formula & functional & remark & energy difference ΔE relative to the anatase polymorph [meV per atom] \\
\hline
titanium dioxide(B) & LDA & doubtful: it includes the strain energy of another functional's geometry & 4.76 \\